First-principles data

compound; system; functional; remark; ¹⁷O a_iso [MHz]; ¹⁷O hyperfine principal value (smallest in magnitude) [MHz]; intermediate-magnitude principal value of the ¹⁷O hyperfine tensor [MHz]; principal ¹⁷O hyperfine coupling constant of largest magnitude [MHz]
amorphous InGaZnO4 quenched at 270 K/ps; "O atom (neighbours Ga at 1.79 Å (which has 3 O), Zn at 2.06 Å (4 O), In at 2.15 Å (6 O); 2.83 Å from the defect) at an O vacancy (charge +1; the missing O was bonded to 1 In, 1 Ga and 2 Zn; nearest metals Ga at 1.7 Å, In at 2.4 Å, Zn at 2.4 Å, Zn at 2.9 Å and Zn at 3.4 Å)"; LAK on r2SCAN geometries; "not checked against measurements; a learned potential made the glass; the structure isn't a minimum in HSE06; this form is never the stable one in HSE06"; -50.2; -35.4; -36.3; -78.9